Calculated properties

DFT-r2SCAN predicts that orthorhombic FeCo$_{3}$ [Immm, No. 71] has a free-carrier plasma frequency of 7.43 eV, a Fermi-surface rms average of v$_{F}$ of 5.81 ×10⁵ m/s, an electrical resistivity times electron MFP of 6.65 ×10⁻¹⁶ Ω m², a minimum plasma energy ħω_p of 7.03 eV, a max. plasma freq. of 7.65 eV and a ρλ along the most favorable axis of 5.88 ×10⁻¹⁶ Ω m².

r²SCAN+rVV10 shifted to the HSE06 gap gives Cs2SbH [Pnma] a calculated blueshift of the absorption onset from the bandgap of 0.37 eV, an energy at which direct absorption first reaches 10 per micrometre of 2.53 eV, a direct absorption coefficient at 589 nm of 0.98 per μm and a maximum theoretical PV efficiency for a 0.5-micrometer-thick absorber (direct absorption only) of 16.8 %.